An Ag substitutional on Ta in Ca2Ta2O7 (Fd-3m) (1 in every 8 substituted) was studied in OFR2, where its calculated widest gap in the density of states around E_F equals 2.489 eV and its calculated E_gap (HOMO-LUMO) equals 0.000 eV.
Within vdW-DF2, the NbW2Mo8(110) surface (C2/m) (8.3 Å thick) is found to have a DOS within ~0.2 eV of E_F of 0.940 states/eV per atom.
A neutral vacant Ru site in YRuIrSi2 (I-4m2) (periodic cell with 25 atoms) was studied in r2SCAN+D3(BJ), where its DOS within ~0.4 eV of E_F equals 0.373 states/eV per atom.
Within r2SCAN meta-GGA, a Hf substitutional on Ta in TaNb2Ge6 (C222) (1 in every 4 substituted) is found to have a substitution energy of -0.72 eV.
Zr2Ni2GaSb (I-42d) was studied in MACE-MPA-0 (machine-learned potential) (remark: without LO-TO splitting), where its highest phonon wavenumber at q = 0 (without LO–TO splitting) equals 243 cm-1.
LaZnIn (P6_3mc) was studied in vdW-DF2, where its DOS within ~0.4 eV of E_F equals 0.374 states/eV per atom.
Within r2SCAN+rVV10, Ge substituting for Ta in 2H-TaSe2 (P63/mmc) (1 in 8) is found to have a substitution energy of 3.70 eV.
V2WMoSi8 (P2/m) was studied in HSE06 hybrid DFT, where its DOS within ~0.4 eV of E_F equals 0.263 states/eV per atom.